Simulation summary

WC gives LiNaAlGaS4 (space group I-4) an electron effective mass of 0.35 m_e.

r2SCAN meta-GGA predicts that cubic Cl6Cs2Si (space group Fm-3m) has an electron effective mass of 0.67 m_e.

r2SCAN+rVV10 predicts that rhombohedral Hf3Se8Te (space group R-3m) has an electron effective mass of 0.47 m_e.

PBEsol+D3(BJ) predicts that Zn2Si2P2SbAs (space group P1) has an electron effective mass of 0.20 m_e.